{"compound": "RbLiSe", "space_group": "P4/nmm", "method": "rev-vdW-DF2", "computed band gap Eg [eV]": 2.31}
{"compound": "Sc5GaN6", "space_group": "Pmmm", "system": "on the lattice of Sc5InN6", "method": "DD-RSH-CAM", "computed band gap Eg [eV]": 1.58}
{"compound": "Mo4S2Se5Te", "space_group": "P3m1, no. 156", "method": "GFN1-xTB (tight binding)", "remark": "doubtful: it relaxed to a cell whose proportions differ from the given one's by over 8%", "computed band gap Eg [eV]": 0.00}
{"compound": "Al2NP", "space_group": "Pmc2_1, no. 26", "method": "HSE", "computed band gap Eg [eV]": 1.45}
{"compound": "KTlIn2Cl4", "space_group": "P2/m", "method": "evGW0@r2SCAN", "computed band gap Eg [eV]": 3.57}
{"compound": "MnZnGa", "space_group": "P4/nmm", "method": "optB88-vdW", "computed band gap Eg [eV]": 0.00}
{"compound": "MnSi2 (manganese disilicide)", "space_group": "P6_222, no. 180", "method": "AM05", "computed band gap Eg [eV]": 0.00}
{"compound": "F4O2OsRb2", "space_group": "C2/m, no. 12", "method": "r²SCAN", "computed band gap Eg [eV]": 1.66}